At the r2SCAN+rVV10 level, La8AsSe3S4 (space group R-3m) shows a states at the Fermi level of 0.49 per eV per atom.

According to r2SCAN meta-GGA, La2Pd4GeSi3 (space group P-4m2) has a states at the Fermi level of 0.51 per eV per atom.

According to r2SCAN meta-GGA, UCo3B2 (space group P6/mmm) has a states at the Fermi level of 0.40 per eV per atom.

At the r2SCAN meta-GGA level, Sc2Pt4GaSn (space group Amm2) shows a states at the Fermi level of 0.33 per eV per atom.

At the r2SCAN meta-GGA level, La2Ag3Au (space group Pmm2) shows a states at the Fermi level of 0.76 per eV per atom.

According to r2SCAN meta-GGA, Zn3Ga13 (space group Cm) has a states at the Fermi level of 0.38 per eV per atom.

According to r2SCAN+rVV10, Y5Se5S2 (space group C2/m) has a states at the Fermi level of 0.13 per eV per atom.

According to r2SCAN meta-GGA, RuOF (space group P21/c) has a states at the Fermi level of 0.26 per eV per atom.

At the r2SCAN meta-GGA level, Sc3Co2Ni (space group P4/mmm) shows a states at the Fermi level of 0.36 per eV per atom.

At the r2SCAN meta-GGA level, La4Ni2Ag3 (space group P2/m) shows a states at the Fermi level of 0.79 per eV per atom.

At the r2SCAN meta-GGA level, VRh2Cu (space group Pmmn) shows a states at the Fermi level of 0.52 per eV per atom.

According to r2SCAN meta-GGA, Ca4YMg5 (space group P4/mmm) has a states at the Fermi level of 0.75 per eV per atom.

According to r2SCAN meta-GGA, LaCoIrGe2 (space group I-4m2) has a states at the Fermi level of 0.54 per eV per atom.

At the r2SCAN meta-GGA level, ZrPd14Au (space group P4/mmm) shows a states at the Fermi level of 1.08 per eV per atom.

According to r2SCAN meta-GGA, CrIrGa2 (space group Fm-3m) has a states at the Fermi level of 0.43 per eV per atom.

According to r2SCAN meta-GGA, Sr3Ni4Zn2 (space group C2/m) has a states at the Fermi level of 0.51 per eV per atom.

At the r2SCAN meta-GGA level, Tb2Pt9Ge3 (space group C2/c) shows a states at the Fermi level of 0.35 per eV per atom.

According to r2SCAN+rVV10, La4SiTe2S (space group P2/m) has a states at the Fermi level of 0.42 per eV per atom.

At the r2SCAN meta-GGA level, HoNiGa4 (space group Cmcm) shows a states at the Fermi level of 0.29 per eV per atom.

According to r2SCAN meta-GGA, Ba8Sr2Ga (space group C2/m) has a states at the Fermi level of 0.85 per eV per atom.

According to r2SCAN meta-GGA, Sc3FeAu2 (space group P4/mmm) has a states at the Fermi level of 0.77 per eV per atom.

At the r2SCAN+rVV10 level, Li3CeTh2Te6 (space group C2/m) shows a states at the Fermi level of 0.67 per eV per atom.

According to r2SCAN meta-GGA, Ca2ScSe3 (space group Fddd) has a states at the Fermi level of 0.44 per eV per atom.

According to r2SCAN meta-GGA, Ag5ZnAl (space group Cmcm) has a states at the Fermi level of 0.28 per eV per atom.

According to r2SCAN meta-GGA, Ti3Nb2C4 (space group C2/m) has a states at the Fermi level of 0.31 per eV per atom.

At the r2SCAN meta-GGA level, TaNb12Al3 (space group Pmmm) shows a states at the Fermi level of 1.08 per eV per atom.

According to r2SCAN meta-GGA, Sr2Ga2Sn3 (space group Cmcm) has a states at the Fermi level of 0.43 per eV per atom.

At the r2SCAN meta-GGA level, Hf2MnPd (space group P4/mmm) shows a states at the Fermi level of 0.53 per eV per atom.

According to r2SCAN meta-GGA, EuNi9In2 (space group P4/mbm) has a states at the Fermi level of 0.81 per eV per atom.

At the r2SCAN meta-GGA level, HfRuRh2B (space group P4/mmm) shows a states at the Fermi level of 0.61 per eV per atom.

According to r2SCAN+rVV10, Sc2InTe4 (space group Cmcm) has a states at the Fermi level of 0.18 per eV per atom.

At the r2SCAN+rVV10 level, Y5TeSe4 (space group C2/m) shows a states at the Fermi level of 0.48 per eV per atom.